DFT results

ScYGe2 (Pm) by LDA (remark: doubtful: it includes the strain energy of another functional's geometry) -> energy relative to the composition-weighted average of ScGe and YGe in their Cmcm forms 30.06 meV atom⁻¹